Computed values

Compound	Symmetry	Case	Theory	Remark	Result
NbS8TaW2	P-6m2	-	rVV10	-	density of states within about 0.4 eV of the Fermi energy 0.372 states/eV per atom
Al5Co4Cu	P4/mmm	-	MACE-MPA-0 (machine-learned potential)	without LO-TO splitting	highest optical phonon frequency at Γ 364 cm^-1
Ga3In3STe5	Cm	-	r²SCAN+D4	doubtful: it includes the strain energy of another functional's geometry	E_form -0.46 eV per atom
B5H3O11Sr2	C2	N_O center (site 6 of 6), substitution level 1/22	SevenNet-0 (machine-learned potential)	-	energy of substitution 4.90 eV
BaK2S4Th	P2/m	Cl_S center (next to 2 Ba, 3 K and 1 Th), substitution level 1/16	DD-r²SCANH	doubtful	total magnetization of the cell 0.000 Bohr magnetons; highest spin moment of any atom 0.000 Bohr magnetons
BiSbSc2Ti2	I4mm	neutral Sc_Bi center, 30-atom supercell, referenced to the pure elements	MS-B86bl	doubtful: it includes the strain energy of another functional's geometry	formation enthalpy 3.07 eV
Ni2P3V4	Amm2	-	r2SCAN	-	density of states within about 0.2 eV of the Fermi energy 0.726 states/eV per atom; VRH shear modulus G 106.7 GPa; VRH Young's modulus 276.4 GPa; Hill-averaged Poisson ratio 0.296; longitudinal wave speed c_L in a polycrystal 7.541 km/s; polycrystalline transverse sound velocity 4.061 km/s
BaPb2C2O6F2	R-3m	In substituting for Pb, 1 in 8	r²SCAN+rVV10	-	total magnetization of the cell 1 Bohr magnetons
Sr4In2Ga	-	(10-11) film, about 14 Å thick (on the ordered crystal's own axes), with La for the outermost Sr	optB88-vdW	-	density of states within about 0.2 eV of the Fermi energy 0.833 states/eV per atom
AsHfPZr	P-3m1	neutral P_As center, 32-atom supercell, referenced to the pure elements	PET-OMAD-S (machine-learned potential)	-	formation enthalpy -0.29 eV
LaLi2Te4Y	P2/m	neutral Y_Li center (site 1 of 2), 32 atoms per supercell	r2SCAN	-	average outward movement of the atoms coordinating the defect site -0.030 angstrom; maximum change in position of a host atom 0.104 angstrom
FeRhNi2	P4/mmm	neutral Ni-on-Fe antisite, 32-atom cell	PBEsol	-	density of states within about 0.4 eV of the Fermi energy 1.130 states/eV per atom; spin polarisation in the vicinity of the Fermi level -17.46 %; total magnetization of the cell 35.68 Bohr magnetons; highest spin moment of any atom 2.882 Bohr magnetons
Mo4Se3Te5	Cm	-	r²SCAN+rVV10	doubtful	electron effective mass 0.58 mₑ
CaHg2 (11-20)	P6/mmm	film thickness 12.2 Å	LDA	doubtful	density of states within about 0.2 eV of the Fermi energy 0.617 states/eV per atom
HfPo (11-20)	P63/mmc	film thickness 3.7 Å	r²SCAN+SOC	-	workfunction 3.54 eV
Zr6NO2	Pnnm	(001) surface, 4.9 Å film	HSE06	-	density of states within about 0.2 eV of the Fermi energy 0.548 states/eV per atom